HSE06 hybrid DFT gives an O vacancy (charge +1; the missing O was bonded to 1 In, 1 Ga and 2 Zn; nearest metals Ga at 1.6 Å, Zn at 2.1 Å, In at 2.3 Å, Zn at 2.7 Å and Ga at 3.4 Å) in amorphous InGaZnO4 (cooled at 270 K/ps) (remark: not checked against measurements; a learned potential made the glass; the structure isn't a minimum in HSE06) a relative energy E_rel (zero at the mean of the two neighboring charge states, positive for a never-stable form) of 1.19 eV.

r2SCAN meta-GGA predicts that a Ga atom (bonded to 4 O; to 5 O without the defect; 3.75 Å from the defect) at an O vacancy holding two H (charge 0; as two H on metals; the missing O was bonded to 2 Ga and 1 Zn; nearest metals Ga at 1.7 Å, Zn at 1.8 Å, Ga at 2.1 Å, Ga at 3.0 Å and Ga at 3.3 Å) in amorphous Ga-Zn-O with Ga:Zn = 2:1 (remark: such values missed their lab check; a learned potential made the glass) has a C_Q(⁷¹Ga) of 18.6 MHz and an electric-field-gradient (EFG) asymmetry η of 0.73.

RPBE on rescaled r2SCAN geometries predicts that (111) cleavage through a layer of substitutional Pt on Rh sites in Rh in Fm-3m, no. 225 (4.0 Pt per nm² or 1 per 4 primitive cells of the plane, neutral cell, cut between atomic planes 2.19 Å apart) (remark: the same calculation in r2SCAN missed its lab check; may be of another magnetic state) has a relaxed ΔW_sep per Pt atom (bulk-to-surface E_seg, negative if embrittling) of -0.35 eV and a relative change in relaxed W_sep vs. the pure crystal of -5.9 %.

r2SCAN meta-GGA predicts that an O atom (of a hydroxyl; neighbours Zn at 2.06 Å (which has 4 O), Zn at 2.07 Å (4 O), Zn at 2.12 Å (4 O); H at 0.972 Å; 0.97 Å from the defect) at interstitial H (charge +1; as a hydroxyl; nearest metals Zn at 2.3 Å, Zn at 2.4 Å, Zn at 2.5 Å, Zn at 2.8 Å and In at 3.3 Å) in amorphous In-Zn-O with In:Zn = 1:3 (remark: not checked against measurements; a learned potential made the glass; includes a lasting rearrangement of the glass; without the cell's charged background, about 0.2 eV higher per unit of positive charge; with the core hole its sign may differ) has an initial-state O 1s core-level binding energy shift relative to the O average in the defect-free film of 0.61 eV and an initial-state O 1s core-level binding energy shift relative to the same atom in the defect-free structure of 1.08 eV.

rev-vdW-DF2 gives the reaction AlH3(N(CH3)3)* → AlH2(N(CH3)3)* + H* on Al-terminated RuAl(100) precovered with 1.9 dmbd per nm² (1.61 nm² cell, dmbd: 2,3-dimethylbutadiene) (remark: this method missed its lab check on clean surfaces' barriers) an ETS − EIS, with the adsorbed reactant as initial state of 1.14 eV and a transition-state energy referenced to the vapor-phase reactant of -0.90 eV.

r2SCAN meta-GGA gives carbon on the silicon sublattice at the Si core of a basal 30° Shockley partial in SiC in P63mc, no. 186 (4H polytype, Burgers vector 1/3⟨1-100⟩, line along ⟨11-20⟩, glide plane (0001), core structure: glide set, with its core atoms paired along the line, one defect per 12.3 Å of line) (remark: this method missed its lab check in Si) a defect–dislocation interaction energy at defect charge q = 0, with attraction counted as positive of 1.64 eV.

G0W0@ωB97X-D3(BJ)//ωB97X-D3(BJ) predicts that gaseous WF5(OEt) (name: ethoxopentafluorotungsten) (remark: not checked against measurements) has a binding energy of occupied level 7, counted from the highest, with levels of like energy grouped of 15.3 eV, a binding energy of occupied level 8, counted from the highest, with levels of like energy grouped of 15.5 eV, a binding energy of occupied level 9, counted from the highest, with levels of like energy grouped of 15.8 eV, a binding energy of occupied level 10, counted from the highest, with levels of like energy grouped of 16.0 eV, a binding energy of occupied level 11, counted from the highest, with levels of like energy grouped of 16.4 eV and a binding energy of occupied level 12, counted from the highest, with levels of like energy grouped of 16.9 eV.

r2SCAN+rVV10//rev-vdW-DF2 predicts that the decomposition of HBr* to Br* and H* on the (110) surface of Al3Ti, Al-terminated and precovered with 8.6 Br per nm² (1.4 nm² cell) (remark: the same calculation in rev-vdW-DF2 missed its lab check on clean surfaces' barriers; the layer has a lower arrangement that the search missed; the surface itself rearranges; counts from the reactant's rearranged layer; may include a further rebuilding of the surface) has a transition-state energy referenced to the vapor-phase reactant of 0.68 eV and a difference in gas-referenced transition-state energy between the covered and clean surfaces (covered − clean) of 0.87 eV.

r2SCAN on HSE06 geometries predicts that a gold atom occupying a tin lattice site in rutile SnO2 (charge 0, spin 1/2, about C2h symmetry, nucleus: Sn with 6 O at 2.01 to 2.07 Å, 3.22 Å from the atom with the most spin, mean of 2 alike) (remark: the isotropic part lacks core polarization) has a Fermi contact term of the ¹¹⁹Sn hyperfine interaction of 141 MHz and an anisotropic part (A∥ − a)/2 of the ¹¹⁹Sn hyperfine interaction of -6.72 MHz.

r2SCAN meta-GGA gives crystalline InGaZnO4 (R3m) containing 4.9×10²⁰ cm⁻³ of substitutional Ti on 4% of the Zn positions (crystal with Ga and Zn in separate layers, periodic array of neutral dopants, at the undoped r2SCAN lattice, site symmetry 3m) (remark: not checked against measurements) a mean radius R1 of the first coordination shell of Ti of 1.857 Å, a shortest bond length around Ti of 1.856 Å, a maximum nearest-neighbor (NN) distance d_max of Ti of 1.858 Å, a Ti off-center displacement of 0.04 Å and an average distance from the original host atom to its nearest neighbors before substitution of 1.987 Å.

r2SCAN meta-GGA predicts that a Ga atom (bonded to 4 O; 3.81 Å from the defect) at an O vacancy holding one H (charge +1; as H on metal; the missing O was bonded to 3 Ga; nearest metals Ga at 1.6 Å, Ga at 1.9 Å, Ga at 2.3 Å, Ga at 3.2 Å and Ga at 3.6 Å) in amorphous Ga-Zn-O with Ga:Zn = 5:1 (remark: not checked against measurements; a learned potential made the glass; includes a lasting rearrangement of the glass; without the cell's charged background, about 0.2 eV higher per unit of positive charge; with the core hole its sign may differ) has an initial-state Ga 1s core-level binding energy shift relative to the Ga average in the defect-free film of -0.37 eV and an initial-state Ga 1s core-level binding energy shift relative to the same atom in the defect-free structure of -0.34 eV.

HSE06 hybrid DFT gives a copper atom occupying a hafnium lattice site in 1T-HfS2 in P-3m1, no. 164 a nearest-neighbour Cu–S distance, charge state +1 of 2.19 Å, a displacement of Cu from the lattice site in charge state +1 of 1.18 Å, a nearest-neighbour Cu–S distance, charge state -1 of 2.30 Å, a displacement of Cu from the lattice site in charge state -1 of 0.01 Å, a nearest-neighbour Cu–S distance, charge state -2 of 2.42 Å and a displacement of Cu from the lattice site in charge state -2 of 0.01 Å.

LAK on r2SCAN geometries predicts that a Ga atom (bonded to 5 O; 3.42 Å from the defect) at an O vacancy holding two H (charge 0; as two H on metals; the missing O was bonded to 4 Zn; nearest metals Zn at 1.8 Å, Zn at 2.1 Å, Zn at 2.4 Å, Zn at 2.8 Å and Ga at 3.4 Å) in amorphous In-Ga-Zn oxide (In:Ga:Zn = 1:3:6) (remark: such values missed their lab check; a learned potential made the glass) has a C_Q(⁷¹Ga) of -8.0 MHz.

r2SCAN+rVV10 gives Mg/Zr co-substituted AlN in the layered hexagonal phase, kept flat, with cation-site fractions of 8.33% and 8.33%, respectively (clamped to the wurtzite phase's (0001) plane at +2% biaxial strain, one quasi-random Al40Mg4Zr4N48 cell) a volume per cation site of 19.91 Å³, an axial ratio c/a of 1.355 and a mean biaxial stress (tension positive) of -16.3 GPa.

r2SCAN molecular dynamics gives the recoil ejection of H from the surface of rearranged form of amorphous HfO2 with F, then modified (added HF: 0.8 per nm²) (kick along the outward normal to the H atom, which has 1 H-O bond to the surface and lies 2.64 Å below the highest atom, 1.19 nm² cell at 0 K) (remark: not checked against measurements; a learned potential made the glass) a recoil energy threshold of 7.75 eV and a threshold recoil energy divided by the unrelaxed removal energy of 1.42.

PBEsol on HSE06 geometries gives W on Ga's site in β-Ga2O3 in C2/m (charge 0, spin 3/2, on the Ga site with 6 O at a mean 2.00 Å, about Cs symmetry, nucleus: W with 6 O at 2.07 to 2.14 Å, part of the defect and with the most spin) (remark: transition-metal guests' couplings missed their lab check; the orbital term is left out, and may be large; the isotropic part lacks core polarization) a dipolar hyperfine constant T(¹⁸³W) (A∥ = A_iso + 2T) of 0.12 MHz.